Calculated properties

Crystal  Space group  System  Functional  γ_surf [J/m²]
monoclinic iron cobalt germanide (Fe₅CoGe₆)  No. 10  (101̄) face  r2SCAN  1.4
orthorhombic manganese aluminum oxide (Mn₂AlO₆)  No. 60  (131) face  r2SCAN  1.2
(210)-oriented orthorhombic MgRh₂IrSnGe surface  No. 62  -  r2SCAN  1.3
rhombohedral barium yttrium oxide (Ba₃Y₄O₉)  No. 155  (022̄7) face  r2SCAN  0.9
hexagonal titanium tungsten carbide (TiW₄C₅)  No. 194  (101̄1) face  r2SCAN  3.7
(0001)-oriented rhombohedral ScB₃C₃ surface  No. 167  -  r2SCAN  1.6
orthorhombic tantalum niobium vanadium phosphide (Ta₆NbVP₈)  No. 25  (001) face  PBEsol  2.5
rhombohedral copper gallium germanide (Cu₆GaGe)  No. 166  (011̄8) face  r2SCAN  1.2